DFT results

According to DFT (PBEsol), a N atom occupying an O lattice site (next to 2 Cd, 1 Ga and 1 In) in CdInGaO<sub>4</sub> (space group Cm) (1-in-16 replacement) has a substitution energy E<sub>sub</sub> of 4.45 eV.
At the DFT (PBEsol) level, a vanadium atom occupying a Te lattice site in Sc<sub>2</sub>MnTeO<sub>8</sub> (space group Cmmm) (1-in-4 replacement) shows a substitution energy E<sub>sub</sub> of -2.71 eV.